At the DD-PBE0 level, Cl on O's site in amorphous In-Zn oxide (In:Zn = 1:2) (at an O site originally bonded to Zn at 1.95 Å, Zn at 2.03 Å, In at 2.12 Å, In at 2.51 Å, Fermi level at the conduction band minimum, against ½Cl2 and ½O2) (remark: a learned potential made the glass; not checked against measurements; one site in one model) shows a formation energy at charge +1 of 1.02 eV. At the r²SCAN level, a Cu-on-vanadium substitution (Cu(V)) in vanadium nitride (space group P-6m2, hexagonal) (remark: not checked against measurements) shows a solution energy of Cu relative to bulk Cu and bulk V of 4.81 eV. According to r²SCAN, La on Sc's site in cubic Sc2O3 (space group Ia-3) (on the 8a site with 6 O neighbours at a mean 2.12 Å) has a lanthanum Bader net charge at a total defect charge of 0 of 2.09 e. According to transition-state theory on optB88-vdW//r²SCAN+rVV10, bis(diethylamino)silane adsorbed on amorphous Si3N4 film surface with NH2 and NH site densities of 4.3 and 4.3 nm⁻², respectively (at a gas pressure of 10 Pa, in a 2.33 nm² simulation cell) (remark: not checked against measurements; one patch of a glass that a learned potential made; the slab has a lower form) has a log10 of the equilibrium fractional coverage by the intact molecule at 250 °C, ignoring reactions of -4.9. At the GGA-PBEsol level, a (132)-oriented surface of nickel disilicide (fluorite structure, unreconstructed, vicinal to (111), terraces terminated by a complete Si-Ni-Si trilayer, third most stable edge termination in PBEsol at mid-range chemical potentials, lowest-coordinated atom 4-fold Ni, Si deficit of 1 per period relative to bulk plus terraces) (remark: not checked against measurements) shows a WF of 4.58 eV. At the r²SCAN+rVV10 level, a surface O atom (bonded to 2 Hf, and to C of the adsorbate; level with the adsorbate-free surface's top heavy atom) beside intact adsorbed acetic acid on clean monoclinic HfO2(001) slab (surface coverage 0.95 nm⁻²) (remark: the surface is metastable, as it has a lower form; at best metastable, as a reacted form is lower; a bond of the surface opens) shows a distance from O to its nearest bonded Hf neighbour of 2.12 Å, a d_max(O–Hf) of 2.21 Å and an O–C(ads) bond length of 1.41 Å. According to r²SCAN+rVV10, the anatase polymorph of TiO2 with 1 O-site vacancy and substitution of 1 Ti by Sr per 8 formula units (most stable arrangement identified, P1 cell fully relaxed at 0 GPa) (remark: not checked against measurements; the anatase cell is probably only metastable; the anatase cell is partly reconstructed) has an average bond length at the Ti sites of 1.895 Å, a length of the shortest bond to any titanium atom of 1.746 Å, a Ti effective coordination number of 4.9, a maximum titanium offset with respect to its site in the ideal structure of 0.98 Å, an average bond length at the Sr sites of 2.493 Å and a length of the shortest bond to any strontium atom of 2.358 Å. At the HSE06+rVV10 on r²SCAN+rVV10 geometries level, one Cr atom on a substrate-free 1T-TiS2 single layer with an isolated S vacancy in the upper atomic plane of S (remark: the same calculation in r2SCAN+rVV10 missed its lab check) shows an energy of the transition state for crossing the sheet, with the free atom as zero of -0.83 eV and a ΔE_TS for passing through the sheet (ref. adatom on pristine sheet) of 1.90 eV. According to r²SCAN+rVV10, bis(ethylbenzene)molybdenum adsorbed on a full inhibitor layer of 3-hexyne (bound by hexyne → C6H9* + ½ H2; 3.3 per nm²), less one molecule per cell, on clean Mo(110) (1.54 nm² surface unit cell) (remark: not checked against measurements; a structure isn't fully relaxed) has a non-dissociative adsorption energy (negative if bound) of -0.85 eV. According to PBE0-D3(BJ) on r²SCAN+rVV10 geometries, the reaction Si-CH3 + NH3 → Si-NH2 + CH4 of one molecule with one Si-CH3 bond in Si36N22C28H54 model of a-SiCN:H at 39 at% H (arithmetic mean across 3 typical bonds) (remark: the same calculation in r2SCAN+rVV10 missed its lab check on reaction energies; the glass is a bond-switching model) has an E_products − E_reactants (free molecule and empty glass as reactants, byproduct removed to the gas phase) of -0.69 eV. At the CCSD(T)//ωB97X-D3(BJ) level, gaseous CH2NH2 (name: aminomethyl radical) (remark: not checked against measurements) shows a vertical ionisation energy (VIE) of 6.91 eV. At the HSE06-D3(BJ)//r²SCAN+rVV10 level, the reaction O-H* + SnI4 → O-SnI3* + HI (first ligand exchange) on β-Ga2O3(010), hydroxylated, terminal OH 5.8 nm⁻², bridging OH 5.8 nm⁻² (surface cell area 1.37 nm²) (remark: not checked against measurements) shows an adsorption energy before reaction (negative if bound) of -1.67 eV, a ΔE_rxn from the separated reactants to the separated products of -0.25 eV, an energy of reaction from isolated reactants to isolated products, at the best site identified of -0.68 eV, an energy of reaction from isolated reactants to adsorbed products, before any product desorbs of -0.86 eV and a desorption energy of the gas-phase product of 0.61 eV. At the HSE06 on r²SCAN geometries level, an O atom (bonded to 1 In and 2 Zn; 2.63 Å from the defect) at interstitial H (charge -1; as H on metal; nearest metals Ga at 1.7 Å, Zn at 1.8 Å, Zn at 2.1 Å, Zn at 3.3 Å and Ga at 3.7 Å) in InGaZnO4 in a low-density amorphous state at 5.53 g/cm³ (remark: such values missed their lab check; a learned potential made the glass; usually not the lowest form at this charge; includes a lasting rearrangement of the glass) shows a ¹⁷O quadrupole coupling constant (C_Q) of 4.51 MHz. According to r²SCAN+rVV10, Si-substituted Pbca Hf0.5Zr0.5O2 (antipolar orthorhombic), Si/(all cations) = 6.25% (film constrained in plane to the (001) net of the polar phase, biaxially strained by 0%, own lowest-energy orientation, alloy modeled by one Hf15Zr15Si2O64 SQS) has an effective coordination number of oxygen of 3.1 and a d_mean(O), bond length of 2.082 Å. According to r²SCAN molecular dynamics, the recoil ejection of Br from the surface of slab of Si(100)-(2×1) with each dimer atom capped by one H and 1.7 caps per nm² subsequently exchanged for Br (topmost Br, bonded to 1 surface Si atom, initial velocity along the outward normal, 1.18 nm² supercell, T = 0 K) (remark: this method missed its lab check on differences between elements' cohesive energies) has a threshold energy for recoil ejection of 4.82 eV and a threshold recoil energy normalized to the frozen-atom removal energy of 1.32. At the ωB97M-V/SMD//B3LYP-D4 level, TS1 of Si-N scission by H3PO4(aq) (silicon nitride modeled as the cluster Si(NH2)2(OH)-N(SiH3)2) (3 further explicit waters, etchant at 1 mol/L, associative path; at this point: Si-O forms) shows a Wiberg bond order (WBO) of the silicon–nitrogen bond to the leaving group of 0.75, an IAO partial charge of the central Si of 1.79 e, an IAO charge on the leaving N of -1.34 e and a WBI of the forming Si–O bond of 0.12.